Calculations on YZr5N4 (C2/m) with r2SCAN meta-GGA yield a shear modulus of elasticity of 105 GPa and a Young modulus of 263 GPa.
Calculations on RuSe (P63/mmc) with r2SCAN meta-GGA yield a shear modulus of elasticity of 70 GPa and a Young modulus of 186 GPa.